{"compound": "Ba3In2Si3", "space_group": "Cmcm", "method": "r2SCAN meta-GGA", "G [GPa]": 21.9, "elastic modulus [GPa]": 53.9, "Poisson's ratio": 0.23, "mass density [g/cc]": 4.98, "modulus of hydrostatic compression [GPa]": 32.7, "universal anisotropy index A^U": 0.80}
{"compound": "Rh3TlSnS2", "space_group": "R-3m", "method": "r2SCAN meta-GGA", "formation energy from the elements [eV/atom]": -0.52}
{"compound": "Ag3Mg4Pt2", "space_group": "C2/m", "method": "r2SCAN meta-GGA", "spectral reflectance R(λ) at 450 nm [%]": 54, "spectral reflectance R(λ) at 550 nm [%]": 69, "spectral reflectance R(λ) at 633 nm [%]": 82, "spectral reflectance R(λ) at 650 nm [%]": 83}
{"compound": "Ba5OSb3", "space_group": "I4/mcm", "method": "r2SCAN+rVV10", "dE_g/dP [meV/GPa]": -18.5, "calculated band-gap deformation potential dE_g/d ln V [eV]": 0.57, "calculated V(∂Eg^dir/∂V) [eV]": 0.35, "relative change in magnetic moment per unit volumetric strain, (dM/M)/(dV/V)": 0.38, "modulus of hydrostatic compression [GPa]": 30.7}
{"compound": "Cm6OsBr10", "space_group": "P-1", "method": "r2SCAN+rVV10", "E_hull [meV/atom]": 10, "cohesive energy (E_coh) [eV/atom]": 4.51, "mass density [g/cc]": 7.37, "total magnetization [μB per formula unit]": 0.00, "formation energy E_f calculated with spin–orbit coupling (SOC) [eV/atom]": -1.641}
{"compound": "Ca2F8Zn", "space_group": "P-1", "method": "r2SCAN meta-GGA", "second-order elastic constant C45 [GPa]": -5.9, "second-order elastic constant C46 [GPa]": -0.4, "second-order elastic constant C56 [GPa]": 9.2}
{"compound": "Eu2PdSi3", "space_group": "P6/mmm", "method": "r2SCAN meta-GGA", "net magnetization [Bohr magnetons per atom]": 1.16}
{"compound": "NaRa2NpO6", "space_group": "Fm-3m", "method": "r2SCAN meta-GGA", "mean Bader effective charge QB of Na [e]": 0.87, "mean Bader effective charge QB of Ra [e]": 1.66, "mean Bader effective charge QB of Np [e]": 2.84, "mean Bader effective charge QB of O [e]": -1.17}
{"compound": "C8H8BrNO2", "space_group": "P2_1/c", "method": "r2SCAN+rVV10", "mean Bader effective charge QB of C [e]": 0.39, "mean Bader effective charge QB of H [e]": 0.08, "mean Bader effective charge QB of O [e]": -1.19, "mean Bader effective charge QB of N [e]": -1.26, "mean Bader effective charge QB of Br [e]": -0.07}
{"compound": "PaCo2Ni", "space_group": "P4/mmm", "method": "r2SCAN meta-GGA", "per-atom electron population of the occupied Ni(3d) states": 8.8, "normalized first moment of the occupied Ni 3d projected density of states about EF [eV]": -2.47}
{"compound": "Ag2I6Tc", "space_group": "R-3", "method": "r2SCAN+rVV10 shifted to the HSE06 gap", "calculated absorption onset energy minus bandgap [eV]": 0.09, "lowest photon energy with direct absorption coefficient α_dir ≥ 10 μm⁻¹ [eV]": 1.53, "direct-transition absorption coefficient α(589 nm) [per μm]": 18, "theoretical maximum power conversion efficiency of a 0.5 μm thick solar cell from direct absorption [%]": 30.6}
{"compound": "CaAgGa", "space_group": "Imm2", "method": "r2SCAN meta-GGA", "remark": "metallic, and in good metals electrons carry most of the heat", "ratio of bulk modulus to shear modulus": 2.06, "P-wave velocity VP [km/s]": 4.19, "transverse elastic wave velocity vt [km/s]": 2.27, "Debye sound velocity vD [km/s]": 2.54, "Debye temperature (ΘD) [K]": 270, "minimal lattice thermal conductivity (k_min) [W m-1 K-1]": 0.62}